DFT results

CdCl2-type nickel dichloride by r2SCAN+U+rVV10 -> mean Bader charge on nickel atoms 1.16 e, mean Bader charge on chlorine atoms -0.58 e
Rb2CuAuBr6 (I4/mmm) by r2SCAN+rVV10 -> E_form -1.02 eV/atom
Ba2B5O9(OH) (P21/c, No. 14) by DFT (r2SCAN) -> hull distance 0.0 meV atom⁻¹, cohesive energy 6.39 eV/atom, theoretical density 3.85 g/cm^3
Sc12C5S (C2/m, No. 12) by DFT (r2SCAN) -> logarithmic volume derivative of the magnetic moment 0.69, bulk modulus B 81.7 GPa